Compound & Case & Theory & Calculated pre-reaction bandgap of the thin slab with surface states included [eV] & Vacuum-referenced highest occupied level of the unreacted slab [eV] & E$_{LUMO}$ of the slab vs. vacuum (before the step) [eV] & Calculated E$_{gap}$ (thin slab, incl. surface states, TS) [eV] & Calculated E$_{LUMO}$ − E$_{HOMO}$ of the thin slab after the step (surface states counted, any volatile product removed) [eV] & top of the slab's occupied states referenced to vacuum after the step once any gaseous product has left [eV] \\
\hline
hydroxylated α-cristobalite SiO$_2$(101) (single silanols, 4.9 OH/nm²) & reaction Ge-O-H* + ZrCl4 → Ge-O-ZrCl3* + HCl (next cycle's ligand exchange; following O-H* + GeCl4 → O-GeCl3* + HCl and then O-GeCl3* + H2O → O-GeCl2(OH)* + HCl and then O-GeCl2(OH)* + H2O → O-GeCl(OH)2* + HCl and then O-GeCl(OH)2* + H2O → O-Ge(OH)3* + HCl; the grafted Ge is bonded to one O of the surface), slab area 1.63 nm² per cell & HSE06-D3(BJ)//r²SCAN+rVV10 & 7.57 & -9.00 & -1.44 & 5.51 & 5.80 & -8.45 \\